[HSE06 hybrid DFT] monoclinic HfO2 [#14], Sn–Sn defect pair (Sn_Hf–Sn_Hf), q = -1, S = 1/2, approximately C1 symmetry (remark: this charge is never the stable one): total hafnium spin population = 0.07 electrons, total oxygen spin population = 0.51 electrons, total tin spin population = 0.42 electrons
[RPBE//r²SCAN+rVV10] TiN(111) surface with every next-layer N site occupied by NH, reaction N-H* + TiF4 → N-TiF3* + HF (first ligand exchange), in-plane supercell area 0.93 nm² (remark: r2SCAN+rVV10 missed its lab check on barriers; a higher saddle may lie on the way; the saddle covers only a later part of the step; the saddle covers only part of the step): reverse activation energy from the adsorbed products = 0.16 eV
[r2SCAN meta-GGA] amorphous oxide of In and Zn in the atomic ratio 1:3, Zn atom (with a share of the trapped electrons; neighbours O at 1.97, 2.04 and 2.36 Å; nearest metal Zn at 2.51 Å; 1.59 Å from the defect) at an O vacancy with one H 2.2 Å away (charge -1; as H on metal; the missing O was bonded to 1 In and 3 Zn; the metals nearest to the vacant site are Zn at 1.6 Å, In at 1.9 Å, Zn at 2.1 Å, Zn at 2.2 Å and Zn at 3.2 Å) (remark: not checked against measurements; a learned potential made the glass; the structure isn't a minimum in HSE06; it may ionize in a larger cell; metals trap two of the electrons, and in HSE06 such forms are almost never as stable as charge +1; without the cell's charged background, about 0.2 eV higher per unit of positive charge; with the core hole its sign may differ): initial-state contribution to the Zn 1s binding energy shift from the average over Zn atoms in the defect-free film = 1.15 eV, initial-state zinc 1s core-electron binding energy minus that of the same atom without the defect = 0.27 eV
[HSE06 hybrid DFT] monoclinic ZrO2, Pd at the Zr position, net spin moment: 2 μB for charge +2, 1 μB for charge +1, metastable defect configuration for charge +1 (remark: the same atoms are lower as another defect; the host itself traps this carrier about as well): trap level Et − Ev (2+/+) = 0.43 eV, trap depth Ec − Et (2+/+) = 4.86 eV